According to HSE06, CsMgZn3As3 (Pmm2) (on the lattice of CsCdZn3As3) has a calculated bandgap energy of 1.0 eV. According to B1WC, AlCoLa$_{3}$S$_{7}$ (#173) (FM) has a largest atomic spin magnetic moment of 2.461 μB.